Q: What does DD-r2SCAN give for an oxygen monovacancy adjacent to scandium on the hafnium site (VO–ScHf) in HfO2 (space group Pca2_1) (lowest-energy structure taken separately for each charge) (remark: the supercell may bias an open shell's anisotropy; not checked against measurements)?
A: The minimum principal component of the elastic dipole tensor for q = 0 (positive = expansive) is -3.6 eV, the middle principal value of the elastic dipole tensor P_ij at q = 0 (positive = expands the crystal) is -0.7 eV and the elastic dipole tensor, max. principal value (q = 0, > 0 for expansion) is 1.6 eV.